Simulation summary

| compound | symmetry | system | method | remark | result | measured |
|---|---|---|---|---|---|---|
| Cd5S3Se2 | Cm | neutral Se vacancy (site 2 of 2), 30-atom cell, from the pure elements | PBE | - | formation enthalpy 2.6 eV | - |
| indium gallium antimonide In$_2$GaSb$_3$ | No. 156 | (11-20)-oriented surface, 4.5 Å film | PBEsol | - | γ$_{surf}$ 0.4 J/m^2 | - |
| ordered In$_{0.5}$Al$_{0.5}$P$_{0.5}$As$_{0.5}$ | No. 25 | tellurium replacing phosphorus (Te$_\text{P}$), 1 in 8 | PBEsol | - | substitution energy E$_{sub}$ 1.1 eV | - |
| ordered W$_{0.5}$Mo$_{0.5}$Se$_2$ | No. 51 | two-dimensional crystal, 1 layer | LDA | doubtful: it includes the strain energy of another functional's geometry | formation energy -0.5 eV per atom | - |
| (0001) 4H-copper surface | No. 194 | 6.3 Å film | PBE+D4 | - | work function φ 4.7 eV | Cu (phase not stated): work function 4.48 eV (approximate, surface state affects value, photoelectric threshold) |
| Al | Fm-3m | - | PBE | - | bulk modulus B 78 GPa | bulk modulus 75.5 GPa (99.996% purity) |
| Al3 B1 N4 | No. 215 | mercury replacing boron (Hg$_\text{B}$), 1 in 4 | HSEsol | doubtful | net spin magnetic moment per cell 0.249 μB; highest spin moment of any atom 0.024 μB | - |
| ordered PtS$_{0.5}$Se$_{1.5}$ | No. 6 | two-dimensional crystal, 2 layers | rev-vdW-DF2 | doubtful | electron affinity χ 5.2 eV | - |
| (11-20) hexagonal-diamond germanium surface | No. 194 | 4.0 Å film, hydrogen-capped | HSEsol | - | computed band-gap energy 3.5 eV | - |
| (11-20) ordered Mg$_{0.5}$Zn$_{0.5}$O surface | No. 160 | 8.2 Å film | PBE | - | ionization potential 5.5 eV | - |
| GeSb2Se4 | - | sheet | r2SCAN+rVV10 | doubtful | electron affinity χ 4.7 eV | - |
| ordered PtSe$_{1.5}$Te$_{0.5}$ | No. 156 | iron replacing platinum (Fe$_\text{Pt}$) (next to 3 Se and 3 Te), 25% Fe | LDA | - | mean density of states in a window of roughly ±0.4 eV centred on E$_F$ 0.643 states/eV per atom; spin polarization ratio near the Fermi energy -9.98 %; net spin magnetic moment per cell 1.643 μB; highest spin moment of any atom 1.723 μB | - |